Calculated properties

Calculations on the reaction AsH3 → AsH2* + H* (opening one of the surface's Si-O bonds) on dried amorphous SiO<sub>2</sub> with 1.4 × 10¹⁴ free OH/cm² and strained, exposed surface Si (A = 1.45 nm² per cell) with rev-vdW-DF2//r2SCAN+rVV10 (remark: r2SCAN+rVV10 missed its lab check on barriers; one patch of a glass that a learned potential made; the slab has a lower form) yield a transition-state energy relative to the adsorbed state of 1.15 eV and an apparent barrier (transition state vs. separated reactants) of 0.79 eV.